## the reaction C2H6* → C2H5* + H* on Ir(100)
rev-vdW-DF2 results
remark: not checked against measurements
reaction energy (each species adsorbed separately): -0.43 eV

## iridium dioxide (P42/mnm, No. 136), S bound to the O vacancy, S coordinated by 3 Ir and 1 O, vacancy formation energy included, S from H2S releasing H2, removed O referenced to elemental O
RPBE on rescaled r2SCAN geometries results
remark: not checked against measurements
solution energy (without zero-point energy): 2.41 eV
solution energy (with zero-point energy from r2SCAN): 2.37 eV

## hexagonal gallium(III) nitride, Cd–Sn defect pair (Cd_Ga–Sn_Ga), charge +1, spin 1/2, about Cs symmetry, nucleus: Ga with 4 N at 1.92 to 1.98 Å, 5.2 Å from the atom with the most spin, mean of 2 alike
r2SCAN on HSE06 geometries results
quadrupole coupling eQVzz/h of ⁶⁹Ga: 12.5 MHz
net spin on the atom (in its Voronoi cell): 0.002 electrons

## amorphous Ga2O3, O atom (bonded to 3 Ga at 1.83 to 2.00 Å) (the lower in coupling of 2 such), melt-quench model no. 7, without defects
LAK on r2SCAN geometries results
remark: such values missed their lab check; a learned potential made the glass; the sign means little, as η is near 1
quadrupole coupling C_Q of ¹⁷O: -3.86 MHz

## ordered Ga0.875Al0.125As (F-43m, No. 216), Re substituting for Al (Re_Al), chemically ordered alloy
DD-RSH-CAM results
remark: a charge may not be stable
lowest stable charge: -1 e

## loss of one F atom from adsorbed RuF5 to the Ru(0001) surface, leaving RuF4* and F*, at a hydrogen precoverage of 11.8 atoms per nm², in-plane cell area 1.02 nm²
harmonic transition-state theory on rev-vdW-DF2 results
remark: this method missed its lab check on clean surfaces' barriers; may be too fast, as any rise to the separated fragments isn't counted
log10 of the forward rate constant in s⁻¹ (200 °C): 9.6
log10 of the forward rate constant in s⁻¹ (300 °C): 10.3
log10 of the forward rate constant in s⁻¹ (400 °C): 10.8
log10 of the reaction probability per collision from the gas (300 °C, if the layer doesn't block it): 0.0

## non-crystalline SiOₓ of composition x = 1.75 (Si40O70 cell), one NH3 molecule, at one cell's bottleneck, in a ring of 7 Si and 7 O atoms, centred 1.78 Å from the nearest atom of the undisturbed glass, closest contact N to Si 1.93 Å, at the transition state
r2SCAN+rVV10 results
remark: the glass is a bond-switching model
harmonic wavenumber of the guest with the glass held still (7th highest mode): 820 cm-1
harmonic wavenumber of the guest with the glass held still (8th highest mode): 740 cm-1
harmonic wavenumber of the guest with the glass held still (9th highest mode): 500 cm-1
harmonic wavenumber of the guest with the glass held still (10th highest mode): 320 cm-1
harmonic wavenumber of the guest with the glass held still (11th highest mode): 200 cm-1

## amorphous multicomponent oxide with In, Ga and Zn cations in a mole ratio of 1:2:1, O atom (bonded to 1 In, 1 Ga and 1 Zn at 1.82 to 2.05 Å), melt-quench model no. 6, without defects
r2SCAN with semicore states results
remark: such values missed their lab check; a learned potential made the glass
quadrupole coupling C_Q of ¹⁷O: 4.97 MHz

## α-cristobalite SiO2(101) with 4.9 Q3 silanols (single Si-OH) per nm², reaction O-Fe(C5H5)* + H2 → O-FeH* + CpH (co-reactant's ligand exchange; following O-H* + FeCp2 → O-Fe(C5H5)* + CpH; the grafted Fe is bonded to one O and one OH of the surface), A = 1.63 nm² per surface cell
rev-vdW-DF2//r2SCAN+rVV10 results
remark: r2SCAN+rVV10 missed its lab check on barriers
activation barrier (from the adsorbed state): 1.01 eV
transition-state energy (relative to the separated reactants): 1.00 eV
reverse barrier (from the adsorbed products): 0.75 eV
overall barrier (largest rise from any state to a later one, desorption included): 1.28 eV

## c-elemental silicon, S–N defect pair (S_Si–N_i), charge 0, spin 1/2, about Cs symmetry, nucleus: S with 3 Si at 2.30 to 2.34 Å, part of the defect, 2.34 Å from the atom with the most spin
hybrid DFT (HSE06) results
remark: the cell is far too small for this state; the isotropic part lacks core polarization
principal ³³S hyperfine value (smallest in size): 148 MHz
principal ³³S hyperfine value (middle in size): 149 MHz
principal ³³S hyperfine value (largest in size): 157 MHz

## the reaction CH3CH2CH2* → CH3CH2CH* + H* on Rh(100)
harmonic transition-state theory on RPBE//rev-vdW-DF2 results
log10 of the forward rate constant in s⁻¹ (200 °C): 10.5
log10 of the forward rate constant in s⁻¹ (300 °C): 11.0
log10 of the forward rate constant in s⁻¹ (400 °C): 11.3
log10 of the backward rate constant in s⁻¹ (300 °C, per site at unit coverages): 7.9

## P42/nmc tetragonal Hf0.5Zr0.5O2, Pr on 18.8% of cation sites, compensating O vacancies on 4.69% of O sites, unstressed, disorder represented by a single Hf13Zr13Pr6O61 quasirandom cell
HSE06 on r2SCAN+rVV10 geometries results
remark: not checked against measurements; the polar phase is strongly distorted; the tetragonal cell is distorted, and is tetragonal only on average; nearer to cubic than to tetragonal; 4f levels left out
highest filled level relative to the polar Pca21 phase's (aligned at the anions): 0.12 eV
lowest empty level relative to the polar Pca21 phase's (aligned at the anions): 0.26 eV

## the gas-phase ion-pair formation e⁻ + InBr3(SMe2) → InBr2(SMe2)⁺ + Br⁻ + e⁻
CCSD(T)//ωB97X-D3(BJ) results
remark: not checked against measurements
thermochemical threshold energy at 0 K: 6.83 eV

## amorphous In-Ga-Zn oxide (In:Ga:Zn = 3:2:1), In atom (neighbours O at 2.04, 2.06, 2.20, 2.24 and 2.33 Å; nearest metal In at 2.95 Å), defect-free, quenched sample 8
HSE06 ΔSCF on r2SCAN geometries results
remark: not checked against measurements; a learned potential made the glass
core-level In 3d binding-energy shift (relative to its element's mean in the defect-free film): -0.06 eV

## HCl attack on a Ge(OGeH3)2(OH)-OGeH3 cluster representing GeO2 with Ge–O bond rupture in aqueous medium, reactants plus 3 explicit H2O, preformed etchant complex conc. 1 M, associative mechanism
ωB97M-V/SMD//B3LYP-D4 results
remark: this method missed its lab check
electronic energy of the reactant complex relative to the separated reactants: -56.7 kJ/mol
electronic energy of the first transition state relative to the separated reactants (Ge-Cl forms and H transfer): -35.3 kJ/mol
electronic energy of the first intermediate relative to the separated reactants (adduct): -54.7 kJ/mol
electronic energy of the second intermediate relative to the separated reactants (adduct): -54.9 kJ/mol
electronic energy of the second transition state relative to the separated reactants (Ge-O breaks): -40.2 kJ/mol
electronic energy of the product complex relative to the separated reactants: -47.0 kJ/mol

## amorphous multicomponent oxide with In, Ga and Zn cations in a mole ratio of 2:3:1, nearest metal to an H on metal at interstitial H (charge -1)
HSE06 ΔSCF on r2SCAN geometries results
remark: not checked against measurements; a learned potential made the glass; without the cell's charged background, about 0.2 eV higher per unit of positive charge; some sites include a lasting rearrangement of the glass; most sites probably have a lower form
core-level Zn 2p binding-energy shift (relative to its element's mean in the defect-free film, mean over 6 sites where that is Zn): -0.02 eV
core-level Zn 2p binding-energy shift (relative to its element's mean in the defect-free film, lowest of 6 sites where that is Zn): -0.35 eV
core-level Zn 2p binding-energy shift (relative to its element's mean in the defect-free film, highest of 6 sites where that is Zn): 0.70 eV
core-level Zn 2p binding-energy shift (relative to its element's mean in the defect-free film, mean over the 3 sites where it's bonded to 3 O and 1 H): 0.24 eV
core-level Zn 2p binding-energy shift (relative to its element's mean in the defect-free film, mean over the 3 sites where it's bonded to 4 O and 1 H): -0.29 eV